## MgAl2SiN4 (I-42m), (102) surface
r²SCAN results
specific surface energy: 2.41 J/m2

## Cu12Si(111) (Im-3)
r²SCAN results
specific surface energy: 1.62 J/m2

## tungsten dinitride(10-12) (P6422)
r²SCAN results
remark: may be polar
specific surface energy: 1.45 J/m2

## Ga3NaGe(101) (P4/mmm)
r²SCAN results
specific surface energy: 0.49 J/m2

## MgSc8S16H6(100) (C2)
r²SCAN results
specific surface energy: 0.44 J/m2

## PbPd4(10-14) (R-3m)
r²SCAN results
specific surface energy: 1.21 J/m2

## BaAg2GeS4 (Ama2), (100) surface
r2SCAN+rVV10 results
specific surface energy: 0.60 J/m2

## Ta10Ge6Si(21-30) (P-31m)
r²SCAN results
specific surface energy: 1.96 J/m2

## Ta8Ir8Sr15NaO48(101) (I-4)
r²SCAN results
specific surface energy: 1.57 J/m2

## Be2MgS3(101) (Cc)
r²SCAN results
specific surface energy: 0.60 J/m2

## Ba3Ca4H12BrCl (P-6), (10-10) surface
r²SCAN results
specific surface energy: 0.42 J/m2

## MoWSe2S2(10-13) (P3m1)
r2SCAN+rVV10 results
remark: may be polar
specific surface energy: 1.22 J/m2

## Be2BPN4(102) (I-42m)
r²SCAN results
specific surface energy: 2.49 J/m2

## Ga2Sc2ZnO7(11-21) (P63mc)
r²SCAN results
specific surface energy: 1.42 J/m2

## CdLiCsSe2(103) (I-4m2)
r2SCAN+rVV10 results
remark: may be polar
specific surface energy: 0.43 J/m2

## vanadium dioxide fluoride(100) (P21/c)
r2SCAN+rVV10 results
specific surface energy: 0.29 J/m2

## tristrontium diarsenate(11-20) (R-3m)
r²SCAN results
specific surface energy: 0.78 J/m2

## Be2HgTe3(101) (Cc)
r2SCAN+rVV10 results
specific surface energy: 0.42 J/m2

## NiPtZn2 (P4/mmm), (102) surface, no spin
r²SCAN results
specific surface energy: 1.54 J/m2

## lanthanum nickel dicarbide(111) (Amm2), without spin polarization
PBEsol results
specific surface energy: 1.23 J/m2

## RbGd2H2S2 (P63/mmc), (0001) surface, another cut
r²SCAN results
specific surface energy: 0.88 J/m2

## Sc2NiSi6 (Cmmm), (110) surface, no spin
r²SCAN results
specific surface energy: 1.44 J/m2

## IrSn5Ga19O40(20-1) (Cm)
r²SCAN results
specific surface energy: 0.91 J/m2

## Ti29N35(001) (P-1)
r²SCAN results
specific surface energy: 1.31 J/m2